Simulation summary

[r2SCAN+rVV10] Pb3BrI5 [P3m1]: theoretical E_gap = 2.51 eV
[DFT-LDA] Mo3W2Nb [C2/m], +1.6% biaxial (001) strain at constant perpendicular cell length: D(E) averaged from about 0.2 eV below to about 0.2 eV above E_F = 0.496 states/eV per atom, average of the two in-plane principal stresses (tension taken as positive) = 10.01 GPa